- interstitial O at the coincidence interface of Si-terminated CoSi2(111) with N-terminated wurtzite AlN(000-1), one solute atom per 1.10 nm², matched at 9:13 surface cells, rotated by 13.9°, AlN strained by 0.7% and 0.7%: PBEsol (remark: not checked against measurements; an idealized interface, with no sites tried inside the AlN; a lower, rearranged form isn't counted) ΔE$_{seg}$ for the preferred segregation site, vs an interstitial site in bulk CoSi$_{2}$ (<0 = bound) -1.77 eV
- Si-terminated CoSi$_{2}$(111)/Ru(0001) coincidence interface containing interstitial N, solute coverage 1 atom per 0.86 nm², 7:13 coincidence cell, 5.2° rotation, Ru strained 2% and 2%: r2SCAN (remark: not checked against measurements; an idealized interface, with no sites tried inside the Ru) ΔE$_{seg}$ for the preferred segregation site, vs an interstitial site in bulk CoSi$_{2}$ (<0 = bound) -0.92 eV
- H interstitial located at the Sigma 11 (113)[1$\bar{1}$0] symmetric tilt boundary in fluorite CoSi$_{2}$, solute concentration at the boundary of 1 atom/0.94 nm²: PBEsol (remark: not checked against measurements) ΔE$_{seg}$ for the preferred segregation site, vs an interstitial site in bulk CoSi$_{2}$ (<0 = bound) -0.45 eV
- interstitial O at the coincidence interface of Si-terminated CoSi2(111) with N-terminated WC-type TaN(0001), one solute atom per 0.86 nm², matched at 7:12 surface cells, rotated by 10.9°, TaN strained by -2.2% and -2.2%: r2SCAN (remark: not checked against measurements; an idealized interface, with no sites tried inside the TaN; a lower structure may exist; the clean interface may be only metastable) ΔE$_{seg}$ for the preferred segregation site, vs an interstitial site in bulk CoSi$_{2}$ (<0 = bound) -1.36 eV
- interstitial F at the coincidence interface of Si-terminated CoSi2(111) with two sheets of graphene, interfacial area of 1.10 nm² per solute, 3:7 surface-cell matching, rotated 10.9°, strains of 0.1% and 0.1% applied to the graphene: rev-vdW-DF2 (remark: not checked against measurements; an idealized interface, with no sites tried inside the graphene) ΔE$_{seg}$ for the preferred segregation site, vs an interstitial site in bulk CoSi$_{2}$ (<0 = bound) -3.49 eV
- interfacial hydrogen interstitial in coincidence-matched CoSi$_{2}$(111)/3C-SiC(111) with Si termination on both slabs, A = 1.10 nm² per solute, coincidence lattice of 9:13 surface meshes, azimuthal rotation 13.9°, SiC strained by 1.5% and 1.5%: PBEsol (remark: not checked against measurements; an idealized interface, with no sites tried inside the SiC) ΔE$_{seg}$ for the preferred segregation site, vs an interstitial site in bulk CoSi$_{2}$ (<0 = bound) -0.82 eV
- interstitial H at the coincidence interface of Si-terminated CoSi2(111) with β-Si3N4(0001), A = 0.49 nm² per solute, coincidence lattice of 4:1 surface meshes, azimuthal rotation 0°, Si$_{3}$N$_{4}$ strained by -1.2% and -1.2%: PBEsol (remark: not checked against measurements; an idealized interface, with no sites tried inside the Si3N4) ΔE$_{seg}$ for the preferred segregation site, vs an interstitial site in bulk CoSi$_{2}$ (<0 = bound) -1.40 eV
- interstitial H at the coincidence interface of Si-terminated CoSi2(111) with Ti(0001), most stable interstitial site, one solute atom per 0.86 nm², matched at 7:12 surface cells, rotated by 10.9°, Ti strained by -2.2% and -2.2%: r2SCAN (remark: not checked against measurements; an idealized interface, with no sites tried inside the Ti; the partner has distorted; the host has moments that may be an artifact; the interface was relaxed in a higher electronic state) E$_{seg}$ relative to a bulk CoSi$_{2}$ interstitial site (negative = bound) -1.79 eV